Calculated properties

Ni1 O2 [P63mc] / rVV10 (remark: doubtful: it relaxed to a cell whose proportions differ from the given one's by over 8%) / volume 10 Å³ per atom
CuTiGe [P63mc], (11-20) surface, 6.1 Å film / DFT (r2SCAN) / surface energy 1.7 J/m²
Fe1 Hf6 Te2 [P31m], tellurium-site chlorine, 1 in 6 / hybrid DFT (HSE06) / density of states within about 0.4 eV of the Fermi level 0.470 states/eV per atom
perovskite LiNiH3, hydrogen-site fluorine, 1 in 24 / DFT (r2SCAN) / density of states within about 0.4 eV of the Fermi level 0.155 states/eV per atom
Ba2 Bi2 Sn1 [P4/mbm], (100) surface, 8.4 Å film / PET-OMAD-S (machine-learned potential) (remark: doubtful: the cells may differ in a second way, such as a distortion that only some of them made, so their differences needn't come from the stated change) / surface energy 0.4 J/m²
Co3 Fe1 Pd2 [P-3m1], (10-10) surface, 9.0 Å film / DFT (PBEsol) / density of states within about 0.2 eV of the Fermi level 1.080 states/eV per atom / spin polarisation near the Fermi level -67.75 % / largest spin moment on one atom 2.714 μB
N4 O1 Ti8 [P-4m2], nitrogen-site carbon (site 2 of 3), 1 in 8 / DFT (PBEsol) / density of states within about 0.4 eV of the Fermi level 0.579 states/eV per atom
Sn3Ge2 [Cm], Sb substituting for Ge (next to 3 Ge and 1 Sn), 1 in 12 / r2SCAN+SOC (remark: doubtful: it includes the strain energy of another functional's geometry) / substitution energy 0.2 eV
C1 Mn2 Sc2 Si2 [I4/mmm], (100) surface, 9.4 Å film / hybrid DFT (HSE06) (remark: doubtful) / work function 3.8 eV
Ga1 Ni2 Sc1 [Fm-3m], (110) surface, 8.4 Å film / DFT (PBEsol) / surface energy 1.5 J/m²
ordered W0.75Mo0.25C [P-6m2], (11-20) surface, 4.3 Å film / r2SCAN+SOC / work function 4.5 eV
CuGaOS [P21/c], (110) surface, 8.9 Å film / HSEsol (remark: doubtful: it includes the strain energy of another functional's geometry) / surface energy 0.4 J/m²
C8 Mo1 Nb1 Zr6 [C2/m] / DFT (r2SCAN) / lattice constant a 5.674 Å / lattice constant b 3.276 Å / lattice constant c 21.47 Å
calcite-type FeBO3, iron-site zinc, 1 in 8 / r2SCAN+rVV10 / net spin moment of the cell 4 μB / largest spin moment on one atom 3.922 μB
ordered In0.5Ga0.5S [C2/c], (001) surface, 11.9 Å film / DFT (r2SCAN) / surface energy 0.5 J/m²
C1 Ga1 Ti6 [R-3], carbon-site nitrogen, 1 in 4 / DFT (r2SCAN) / lattice constant a 7.801 Å / lattice constant c 7.038 Å / mean distance from the doped site to its 6 nearest neighbours 2.057 Å / change in volume per atom -0.548 %